optB88-vdW gives W3Mo2Si10 (space group Fmmm) a D(E) averaged from about 0.4 eV below to about 0.4 eV above EF of 0.114 states/eV per atom.
GGA-PBEsol gives Ni2Co4Hf3Si6 (space group F222, No. 22) ((001) plane strained biaxially by +1%, remaining dimensions unchanged) a D(E) averaged from about 0.4 eV below to about 0.4 eV above EF of 0.644 states/eV per atom, a strain energy per atom of 3.812 meV per atom and an average in-plane stress (tensile positive) of 4.614 GPa.